trigonal Sb2SeI in No. 164 by rev-vdW-DF2 => atomic volume 32.5 A^3/atom
Al3NbO6 in R3m by r2SCAN => enthalpy of formation -3.06 eV per atom
monoclinic ordered Hf0.5Zr0.5O2 in No. 14 by GW (G₀W₀@r²SCAN) => calculated band gap Eg 5.98 eV
NbTcSb in F-43m by r2SCAN => net spin moment 0.00 μB/atom
Rb2PdSe2 in Immm by r²SCAN+rVV10 => theoretical density 5.01 g/cm³, energy relative to competing phases -53 meV atom⁻¹, E_coh 3.35 eV per atom
tetragonal SrTiN2 in No. 129 by PBEsol, Reuss's bound at 300 K => PBEsol Reuss bulk modulus KR at 300 K 124 GPa
tetragonal Sc2Sn7 in No. 119, wavelength: 633, thickness: 10 by PBEsol => smallest principal plasma frequency ħω_p 2.18 eV, median-to-maximum ratio of the plasma frequencies along the three principal axes 1, reflectance at 633 nm 74 %, plasmonic figure of merit −ε′/ε″ at 633 nm 0.88, L* value 88, color coordinate a* 1
tetragonal NaReO4 in No. 88 by r2SCAN => r2SCAN electronic dielectric constant 2.93